Computed values

compound & symmetry & system & theory & result \\
\hline
β1-Cu$_3$Al & Fm$\bar{3}$m & Cd$_\text{Al}$, dopant: Cd, 12.5% & DFT-HSE06 & DOS within ~0.4 eV of E$_F$ 0.222 states/eV per atom \\
tetragonal Ca1 Mg1 Sn1 & P4/nmm & - & DFT-HSE06 & calculated occupied-unoccupied gap 0.154 eV \\